GdNiSb (F-43m)
functional: r2SCAN shifted to the HSE06 gap
n(0): 3.92
ε_inf: 15.4
index of refraction n for 589 nm light: 4.96
direct absorption onset at α = 1 μm⁻¹: 1.63 eV
computed blueshift of the absorption onset from the bandgap: 1.13 eV
direct absorption onset at α = 10 μm⁻¹: 1.70 eV

orthorhombic VMo5 (Cmmm, no. 65)
functional: r²SCAN
interband part of Im ε(ω) at a photon energy of 0.5 eV: 27
interband part of Im ε(ω) at a photon energy of 0.75 eV: 21
interband part of Im ε(ω) at a photon energy of 1 eV: 31
interband part of Im ε(ω) at a photon energy of 1.25 eV: 35
interband part of Im ε(ω) at a photon energy of 1.5 eV: 35
interband part of Im ε(ω) at a photon energy of 2 eV: 28

monoclinic B4P2Br4 (P21/c, no. 14)
functional: r2SCAN+rVV10
mean Bader effective charge Q_B of B: 0.60 e
mean Bader effective charge Q_B of P: -0.01 e
mean Bader effective charge Q_B of Br: -0.59 e

Y7Au2S2 (Imm2)
functional: r²SCAN
elastic shear modulus: 34.4 GPa
Young's modulus: 88.1 GPa
Poisson's ratio: 0.28
density: 6.46 g/cm^3
K: 66.3 GPa
universal anisotropy index A^U: 0.32

orthorhombic NdOF (Pnma, no. 62)
functional: r²SCAN
B_0: 130 GPa

monoclinic TaNbRh2Sn2 (Pm, no. 6)
functional: r2SCAN + SOC
spin splitting of the valence band: 6 meV
CB spin splitting: 0.00 meV

tetragonal RbBaPaS4 (I4mm, no. 107)
functional: HSE06
computed energy band gap: 2.10 eV

tetragonal ZrZn2Sn (P4/mmm, no. 123)
functional: r²SCAN
interband part of Im ε(ω) at a photon energy of 0.5 eV: 15
interband part of Im ε(ω) at a photon energy of 0.75 eV: 17
interband part of Im ε(ω) at a photon energy of 1 eV: 14
interband part of Im ε(ω) at a photon energy of 1.25 eV: 12
interband part of Im ε(ω) at a photon energy of 1.5 eV: 14
interband part of Im ε(ω) at a photon energy of 2 eV: 22

monoclinic RbK2AcF6 (C2/m, no. 12)
functional: r²SCAN
energy above the hull (EAH): 109 meV atom⁻¹
cohesive energy of the solid: 4.61 eV per atom
density: 3.71 g/cm^3
formation energy with SOC: -3.483 eV per atom

monoclinic SrBiF5 (C2/c, no. 15)
functional: r²SCAN
Bader volume averaged over Sr sites: 16.6 Å³
Bader volume averaged over Bi sites: 15.7 Å³
Bader volume averaged over F sites: 13.7 Å³

NiAs-type PdSb
functional: r²SCAN
bare conduction-electron plasma energy E_p: 6.85 eV
lowest of the three principal unscreened plasma energies: 6.78 eV
lowest plasmon energy: 15.25 eV
LSPR quality factor −ε′/ε″ (λ = 633 nm): 0.99
solar absorptance of an opaque sample: 28 %
light transmittance τ_v of a 10 nm layer: 29 %

monoclinic Y3Pt4Ge6 (P21/m, no. 11)
functional: r²SCAN
DOS(E_F) (with SOC): 0.33 per eV per atom